Calculated properties

RPBE//rev-vdW-DF2 predicts that SiCl4(a) → SiCl3(a) + Cl(a) on the Si-terminated (112) face of the tetragonal polymorph of MoSi2 (remark: the reactant is unbound in this method, so this means little) has a barrier height from the adsorbed reactant to the transition state of 1.13 eV.
PBE0-D3(BJ)/SMD//B3LYP-D4 with no outer waters predicts that the aqueous conversion of [Bi(C2H5NO2)(OH)(H2O)3]²⁺ (distorted pentagonal pyramidal, singlet, ligand bound by 2 carboxyl O, protonated at amine N) to [Bi(C2H4NO2)(H2O)5]²⁺ (pentagonal bipyramidal, singlet, ligand bound by 1 amine N and 1 carboxyl O) (balanced by liquid water; ligand, in any protonation state: glycinate) (remark: not checked against measurements) has a standard-state Gibbs free energy change (25 °C) of 7.3 kJ mol⁻¹.
r²SCAN-D4//ωB97X-D3(BJ) gives gaseous SiH2F2 (name: difluorosilane) (remark: this method's mean absolute error is over its lab check's limit; the ion is at best metastable) an adiabatic electron affinity EA_ad of -0.64 eV.
PBEsol ΔSCF on r²SCAN geometries predicts that a carbon–oxygen defect pair (C_N–O_i) in β-Si3N4 (charge +1, on the N site with 3 Si at 1.73 Å, atom: Si with 1 O at 1.62 Å and 3 N at 1.67 to 1.70 Å, 1.6 Å from the defect) (remark: such values missed their lab check; the frozen core may make Si's shifts 10 to 20% too large) has an EB(Si 2p) − EB(Si 2p, perfect crystal) of 0.84 eV.